Computed values

We ran r²SCAN+rVV10 on AgVTeO5 (No. 14) and found that its cell volume per atom is 13 Å³/atom. When LiPd2ScSe2 (No. 122) is calculated with r2SCAN, the cell volume per atom is 19 Å³/atom. When AgCrTe2 (R-3m) is calculated with r²SCAN+rVV10, the cell volume per atom is 24 Å³/atom. We ran r2SCAN on Li2Ni2B (No. 127) and found that its cell volume per atom is 11 Å³/atom.